Calculated properties

orthorhombic PtSi [Pnma] by RPBE => density of states within about 0.2 eV of the Fermi level 0.232 states/eV per atom
Be2BiCl [P3m1] by LDA (VWN) => density of states within about 0.2 eV of the Fermi level 0.181 states/eV per atom
rhombohedral WMoN [No. 160] by PBE => density of states within about 0.2 eV of the Fermi level 0.548 states/eV per atom, mean Fermi velocity 4.003 10⁵ m/s
ZrWS4 [P-6m2] by PBE+D3(BJ) (remark: doubtful) => density of states within about 0.2 eV of the Fermi level 0.191 states/eV per atom
cubic Au3Ni [No. 221], with the lattice vectors of Pt3Ni by rSCAN (remark: doubtful) => density of states within about 0.2 eV of the Fermi level 0.449 states/eV per atom
cubic MgCNi3 [No. 221], P = 3 GPa by r2SCAN => density of states within about 0.2 eV of the Fermi level 0.834 states/eV per atom
Fe5Ni [Cmmm] by r2SCAN => density of states within about 0.2 eV of the Fermi level 0.704 states/eV per atom, spin polarisation near the Fermi level -61.97 %, largest spin moment on one atom 2.771 μB
rhombohedral FeNiGe2O6 [No. 148] by RPBE (remark: not the ground state) => density of states within about 0.2 eV of the Fermi level 0.684 states/eV per atom, spin polarisation near the Fermi level -99.98 %, largest spin moment on one atom 3.739 μB
C15 HfW2 [Fd-3m] by PW91 => density of states within about 0.2 eV of the Fermi level 0.418 states/eV per atom
trigonal Ge2SbGaTe5 [No. 156], (0001) biaxial strain, ε = +1.6% by MS2 (remark: doubtful) => density of states within about 0.2 eV of the Fermi level 0.232 states/eV per atom
Pd2GaAl3 [Fmm2] by PBE => density of states within about 0.2 eV of the Fermi level 0.396 states/eV per atom
orthorhombic ZrNiSi2 [No. 31] by LDA => density of states within about 0.2 eV of the Fermi level 0.284 states/eV per atom
trigonal CuCdGaO3 [No. 156], with the lattice vectors of CuCdInO3 by r2SCAN => density of states within about 0.2 eV of the Fermi level 0.270 states/eV per atom
hexagonal NbMoS4 [No. 187], (0001) biaxial strain, ε = +4.5% by PBE+D3(BJ) => density of states within about 0.2 eV of the Fermi level 0.499 states/eV per atom, energy relative to the unstrained cell 55.08 meV/atom, mean in-plane stress, positive in tension 9.950 GPa
CaGa2Sb2 [R-3m] by LAK => density of states within about 0.2 eV of the Fermi level 0.043 states/eV per atom
Sn2SiGe3 [Imm2], +0.5% biaxial strain in the (001) plane by PBEsol => density of states within about 0.2 eV of the Fermi level 0.061 states/eV per atom, energy relative to the unstrained cell 0.344 meV/atom, mean in-plane stress, positive in tension 0.493 GPa
tetragonal WN [No. 139] by PBEsol => density of states within about 0.2 eV of the Fermi level 0.396 states/eV per atom
GeSe2 [P-3m1] by rev-vdW-DF2 => density of states within about 0.2 eV of the Fermi level 0.318 states/eV per atom, mean Fermi velocity 3.342 10⁵ m/s
hexagonal MoC [No. 194] by PBEsol => density of states within about 0.2 eV of the Fermi level 0.374 states/eV per atom, mean Fermi velocity 3.834 10⁵ m/s
PdPtSi2 [P21/m] by PBEsol => density of states within about 0.2 eV of the Fermi level 0.266 states/eV per atom
cubic Zn3As2 [No. 224], with the lattice vectors of Zn3P2 by optB88-vdW => density of states within about 0.2 eV of the Fermi level 0.147 states/eV per atom
hexagonal MoTaS4 [No. 187], with the lattice vectors of MoReS4 by PBE+D3(BJ) => density of states within about 0.2 eV of the Fermi level 0.388 states/eV per atom
NiAs-type TiAs [P63/mmc] by r2SCAN => density of states within about 0.2 eV of the Fermi level 0.753 states/eV per atom, mean Fermi velocity 3.162 10⁵ m/s
hexagonal MoIr [No. 187] by rSCAN => density of states within about 0.2 eV of the Fermi level 0.756 states/eV per atom, mean Fermi velocity 5.969 10⁵ m/s, energy relative to the P-3m1 structure -320.2 meV/atom